Simulation summary

* LaBiO2Se in P21/m, -3% uniaxial strain along [001]: DFT-PBEsol static k value 27.1
* Ga4AlP3As2 in R3m, -3% biaxial strain in the (10-10) plane: DFT-PBEsol (remark: doubtful) static k value 12.7
* scheelite-type CaMoO4 in I41/a, -1% uniaxial strain along [001]: DFT-PBEsol static k value 12.0; vs experiment: unstrained CaMoO4 (I41/a): static permittivity 9.5 (ceramic, microwave, sintered with Y2O3-Li2O aid at 775 C)
* Mg3S3SeZn in R3m, #160, +1.5% (11-20) biaxial strain, out-of-plane dimension fixed: DFT-PBEsol static k value 7.9
* BeCu2S4Si in I-42m, #121: DFT-PBEsol static k value 9.4
* AsBaBiO6 in P312, #149: r2SCAN+D3(BJ)-ATM static k value 11.5
* BeCd2S4Zn in P-42m, #111: r2SCAN+D4 static k value 8.8
* MgCdZn2O4 in R3m: DFT (r2SCAN) (remark: doubtful) static k value 9.1
* alpha-O5V2, sheared by +1.5% between the [010] and [100] axes: DFT (r2SCAN) static k value 16.6; vs experiment: unstrained O5V2 (Pmmn): static permittivity 13.84
* GaLiSe2 in P-4m2, #115: DFT-PBEsol (remark: doubtful) static k value 9.0
* Ca2F8Si in C2/m, #12, lattice parameters set to Sr2SiF8 values: DFT-PBEsol static k value 13.4
* LiO2RbZn in P3m1, #156: DFT-PBEsol static k value 10.5